Calculations on the gas-phase reaction NbI → Nb + I with a collision-limit estimate on PBE0-D3(BJ) (remark: not checked against measurements; spin-orbit coupling is treated only roughly) yield a log10(k∞,max/s⁻¹) at 200 °C of -18.4, a log10(k∞,max/s⁻¹) at 300 °C of -12.7 and a log10(k∞,max/s⁻¹) at 400 °C of -8.7.
Calculations on the reaction Sc(acac)3* → Sc(acac)2* + acac* on Sc/Si-terminated ScSi(010) (axes c < a < b) (acac: acetylacetonate) with r2SCAN+rVV10//rev-vdW-DF2 (remark: the same calculation in rev-vdW-DF2 missed its lab check; the program warned about an electronic state) yield an activation energy from the adsorbed reactant of 1.04 eV and a transition-state level on the energy profile, with the gas-phase reactant as zero of -4.57 eV.
Calculations on the gas-phase reaction TiCp2Cl2 + HF → TiCpFCl2 + CpH with r2SCAN-D4//PBE0-D3(BJ) (remark: not checked against measurements; the barrier from the reactants' complex may be much higher) yield a one-step activation enthalpy at 298 K relative to the separated reactants of 95.4 kJ/mol.
With DFT-PBEsol, we obtain for pseudomorphic osmium on nickel (100) (remark: the same calculation in r2SCAN+rVV10 missed its lab check on wetting) a ΔE per atom for adding monolayer 1 from unstrained bulk metal (< 0 for wetting) of 0.93 eV, a film growth energy per atom for monolayer 2, referenced to the relaxed bulk metal of 1.23 eV, a film growth energy per atom for monolayer 3, referenced to the relaxed bulk metal of 0.85 eV, a first-monolayer wetting energy per unit area relative to the bulk metal (negative = wetting) of 2.48 J/m2, a first-layer binding energy per atom with respect to isolated gas-phase atoms (positive if bound) of 8.53 eV and a ΔE_bury per atom (first ML beneath one substrate layer) of -0.19 eV.
Calculations on an O atom (bonded to 2 Zr at 2.04 to 2.17 Å and 1 Hf at 2.15 Å; 2.4 Å from the defect's centre; 1.9 Å into the orthorhombic Hf0.5Zr0.5O2 from the interface) at interstitial H (charge -1; 0.4 Å into the amorphous SiO2 from the interface) in a stack of Hf0.5Zr0.5O2 (orthorhombic, (100) orientation) on SiO2 (amorphous) with DFT-HSE06 (remark: one small model of the interface; the alloy is an ordered stand-in) yield an IAO-derived net atomic charge q(O) in the ground state of -0.80 e.
With HSE06 ΔSCF on r2SCAN+rVV10 geometries, we obtain for a Cl atom (in Cl3Si; bonded to Si) of reacted SiCl4 (split into Cl3Si (on O and Zr) and Cl (on Zr)) on bare monoclinic ZrO2(-111) (coverage 0.75 per nm²) (remark: not checked against measurements; other products may be lower) a ΔBE(Cl 2p3/2) vs. Cl bonded to Si in SiCl4(g) of -1.02 eV.
Calculations on the breakup of surface-bound SiHF into surface-bound SiH and F fragments on (021)-oriented, Si-terminated C49 TiSi2 (crystal axes chosen so that a < c < b) with rev-vdW-DF2 (remark: this method missed its lab check) yield an activation energy from the adsorbed reactant of 0.57 eV.
With rev-vdW-DF2, we obtain for Ru(C2H5)Cp(CO)2 adsorbed on Ru(0001) precovered with 7.5 NH per nm² (1.59 nm² cell) a q_ads (Bader) of -0.93 e, an adsorption-induced work function shift Δφ of 0.02 eV and a largest harmonic frequency of the adsorbed species of 3189 cm-1.
With HSE06-D3(BJ)//r2SCAN+rVV10, we obtain for the reaction O-SiMe3* + BCl3 → O-BCl2* + SiMe3Cl (inhibitor's displacement; following O-H* + SiMe3(NMe2) → O-SiMe3* + HNMe2; the grafted Si is bonded to one O of the surface) on α-cristobalite SiO2(101) with single silanols (one OH per surface Si) at 4.9 per nm² (1.63 nm² cell) (remark: not checked against measurements) an activation energy from the adsorbed state of 1.93 eV, a ΔETS with reactants at infinite separation as reference of 1.22 eV, a reverse activation energy from the adsorbed products of 2.14 eV and a max(Ej − Ei) over all states i and later states j of the reaction path, including the desorbed state of 1.93 eV.
With r2SCAN with half a core hole, we obtain for an O atom (neighbours Ga at 1.86 Å (which has 4 O), In at 2.13 Å (5 O), In at 2.23 Å (5 O), In at 2.31 Å (6 O); 2.62 Å from the defect) at an O vacancy (charge +2; the missing O was bonded to 1 In and 2 Ga; nearest metals Ga at 2.0 Å, In at 2.4 Å, Ga at 2.6 Å, Zn at 2.6 Å and In at 3.2 Å) in amorphous In-Ga-Zn oxide (In:Ga:Zn = 1:2:1) (remark: such values missed their lab check; a learned potential made the glass; includes a lasting rearrangement of the glass) an oxygen K-edge absorption threshold shift ΔE relative to the same atom in the absence of the defect of 0.44 eV and an O K-edge absorption centroid shift relative to the same atom without the defect of 0.18 eV.
Calculations on the V_Al–F complex in AlOs (space group Pm-3m) (F next to 2 Al, one Os atom moved from its own site to a site of Al, including the vacancy's formation, F taken from F2 gas, removed Al referred to the pure element) with RPBE on rescaled r2SCAN geometries (remark: not checked against measurements) yield a dissolution energy neglecting zero-point vibrations of 1.27 eV and a ΔE_sol (with r2SCAN ZPE correction) of 1.27 eV.
With LAK on r2SCAN geometries, we obtain for an O atom (bonded to 4 In at 2.15 to 2.24 Å) in amorphous multicomponent oxide with In, Ga and Zn cations in a mole ratio of 2:1:2 (defect-free, quenched sample 3) (remark: such values missed their lab check; a learned potential made the glass) a ¹⁷O C_Q of 2.24 MHz.
With DFT-r2SCAN, we obtain for an O atom (bonded to 3 Ga; 3.75 Å from the defect) at an O vacancy (charge +2; the missing O was bonded to 2 Ga and 1 Zn; nearest metals Ga at 2.0 Å, Zn at 2.4 Å, Ga at 2.9 Å, Ga at 3.0 Å and Ga at 3.1 Å) in non-crystalline Ga-Zn oxide of metal composition Ga:Zn = 5:1 (remark: not checked against measurements; a learned potential made the glass; includes a lasting rearrangement of the glass; without the cell's charged background, about 0.2 eV higher per unit of positive charge; with the core hole its sign may differ) an O 1s binding energy shift without final-state effects, relative to the O average in the defect-free film of 0.73 eV and a change in the atom's initial-state O 1s binding energy on introducing the defect of 0.05 eV.
Calculations on the band of the Si-H stretch of SiH bonded to Ge and two Si (one mode per cell) at the reacting site after the step Si2H6(g) → Si2H5* + H* (at the two atoms of one dimer (bare Si and bare Ge)) on otherwise H-covered Si(001)-2×1 (2.4 nm² cell) with DFT-PBEsol (remark: not checked against measurements; the product may have lower forms; rough, from few k-points) yield an infrared band strength per cell, summed over the two in-plane axes of 16 km/mol.
Calculations on Ru_3 cluster on monolayer WSe2 (unreacted with the surface) with rev-vdW-DF2 (remark: the same calculation in r2SCAN+rVV10 missed its lab check; the flat form isn't level) yield an energy of the heaped or upright form less the flat-lying form of -0.47 eV.
With RPBE, we obtain for interstitial Ni in NiSi (space group Pnma) (remark: the same calculation in r2SCAN missed its lab check on diffusion in compounds) a migration barrier along the a axis of 1.87 eV, an activation energy for diffusion along a (formation + migration), stoichiometric crystal at 300 °C of 3.09 eV, a migration barrier along b of 1.82 eV, a b-axis diffusion activation energy, E_f + Em, stoichiometric crystal at 300 °C of 3.04 eV, a migration barrier along c of 1.82 eV and a Q∥c (formation plus migration), stoichiometric crystal at 300 °C of 3.04 eV.